Computed values

Compound & Symmetry & System & Functional & Remark & Result \\
\hline
NH$_2$O⁻-mediated Si–Ge bond scission in the SiGe model cluster Si(GeH$_3$)(OH)$_2$-GeH$_3$ in water & - & associative attack at 1 molar etchant, with 3 more water molecules included explicitly & r2SCAN-D4/SMD//B3LYP-D4 & this method missed its lab check; ωB97M-V's barriers for Ge and SiGe are far above those from measured etch rates & Gibbs free energy of activation ΔG‡ at 25 °C for the greatest climb from the reactants or any previously reached minimum 41.0 kJ mol⁻¹; decadic logarithm of the Eyring–Polanyi rate per bond in s⁻¹ at 25 °C with etchant at 1 mol dm⁻³ 5.6 \\
Si substituting for Sc at the coincidence interface of Al3Sc(111) with O-terminated α-quartz SiO2(0001) & - & one solute atom per 0.87 nm², matched at 3:4 surface cells, rotated by 30°, SiO2 strained by 1.7% and 1.7% & RPBE & the same calculation in r2SCAN missed its lab check; an idealized interface, with no sites tried inside the SiO2; the partner has distorted; a lower structure may exist; the conductor would break within itself first; the fracture surfaces are metastable; the bare oxygen-rich face may have a lower form & ΔW$_{sep}$ per solute atom (Rice-Wang), solute on the Al$_3$Sc fracture surface, negative for embrittlement -0.18 eV \\
scandium trialuminide & Pm$\bar{3}$m & V_Al–B complex, B with 4 Al and 4 Sc neighbors, incl. Al vacancy formation, μ_B from B$_2$H$_6$ with H$_2$ as product, μ_Al from pure Al & PBEsol on rescaled r2SCAN geometries & not checked against measurements & solution energy without ZPE correction 2.35 eV; solution energy E$_{sol}$ with r²SCAN ZPE 1.96 eV \\
CoSi2 & - & open step along [11-2] on the (111) surface, fluorite structure, unreconstructed, terrace ending in a whole Si-Co-Si layer, one layer high, from the vicinal (153) surface with terraces 5.6 Å wide, third lowest-energy edge termination in PBEsol at midway chemical potentials, whose least coordinated atom is Co with 4 neighbours, with 1 fewer Si atom per period than the crystal and its terraces would have & PBEsol & such dipoles came out smaller than the few measured ones & step-edge dipole p$_{step}$ per unit cell along the step (positive if the work function drops) 0.709 D \\
interstitially incorporated O$_2$ molecule in amorphous indium-zinc oxide (In:Zn molar ratio of 1:3) & - & adjacent to a void, where the 0 charge state is a spin-triplet O$_2$ molecule with one O coordinated to no cation and the other to Zn at 2.27 Å, Fermi energy at the conduction band edge, with respect to gaseous O$_2$ & HSE06 (relaxed in HSE06) & a learned potential made the glass; not checked against measurements, and a related check on crystals missed; without dispersion; one site in one model; includes a lasting rearrangement of the glass & energy of formation for charge state -2 0.28 eV \\
amorphous Si$_3$N$_4$ with surface densities of 4.3 NH$_2$ and 4.3 NH per nm² & - & reaction N-H* + Ru(tmm)(CO)3 → N-Ru(CO)3(tmm·H)* (Ru(tmm)(CO)3 = tricarbonyl(trimethylenemethane)ruthenium) at a full inhibitor layer of trichloro(propyl)silane (bound by Si(nPr)Cl3 + H* → SiC3H7Cl2* + HCl; 2.6 per nm²), at a gas pressure of 10 Pa, in a 1.16 nm² simulation cell & transition-state theory on rev-vdW-DF2//r2SCAN+rVV10 & not checked against measurements; a higher saddle may lie on the way; from a constrained structure, not a true saddle; its edge-sharing tetrahedra may be unusually reactive; one patch of a glass that a learned potential made; the slab has a lower form; with estimated vibrations & common logarithm of the forward reaction rate coefficient (per second, from the adsorbed state) at 250 °C -14.8 \\
gaseous CH3CHCHCCH & - & 10 Pa diluted in 100 Pa N$_2$ & unimolecular rate theory on ωB97M-V//PBE0-D3(BJ) & this method missed its lab check on main-group rates; faster routes may be missing & log10 of the upper-bound overall first-order rate of one-step unimolecular decomposition in s⁻¹ at 100 °C -32.0; log10 of the upper-bound overall first-order rate of one-step unimolecular decomposition in s⁻¹ at 200 °C -21.7; log10 of the upper-bound overall first-order rate of one-step unimolecular decomposition in s⁻¹ at 300 °C -15.0; log10 of the upper-bound overall first-order rate of one-step unimolecular decomposition in s⁻¹ at 400 °C -10.2; temperature at which the upper bound on the total single-step unimolecular decomposition rate constant reaches 0.01 s⁻¹ 690 °C \\
amorphous HfO2 with 6.7 OH per nm² & - & reaction O-H* + HfCp2Me2 → O-Hf(C5H5)2Me* + CH4 (HfCp2Me2 = bis(cyclopentadienyl)dimethylhafnium), 1.19 nm² cell & HSE06-D3(BJ)//r2SCAN+rVV10 & not checked against measurements; one patch of a glass that a learned potential made & reaction energy from the separated reactants to the adsorbed products -2.77 eV; overall reaction energy, separated reactants to separated products -2.41 eV; by-product desorption energy 0.36 eV \\